Al5RuNbTi (P4/mmm) / PET-OMat-S (machine-learned potential) / lowest optical phonon frequency at Γ (imaginary shown as negative): 65.57 cm-1
SnCd2SiSb4 (I-4) / PBEsol / lowest optical phonon frequency at Γ (imaginary shown as negative): 32.43 cm-1